Calculated properties

Calculations on MnI$_{2}$ (C2/m) (uniaxial strain ε = +1.6% along [010]) with rev-vdW-DF2 (remark: doubtful) yield an average electron effective mass of 1.44 m₀.

With r2SCAN+D3(BJ)-ATM, we obtain for Sc$_{3}$GaO$_{6}$ (R3) (under 20 GPa pressure) an average electron effective mass of 1.08 m₀.

With mBJ, we obtain for ordered AgMg$_{0.5}$Hg$_{0.5}$AsS$_{3}$ (P1) (uniaxial strain ε = -1.5% along [100]) an average electron effective mass of 0.67 m₀.

Calculations on BaLiTeF (P4/nmm) with PBE+D3(BJ) yield an average electron effective mass of 0.49 m₀.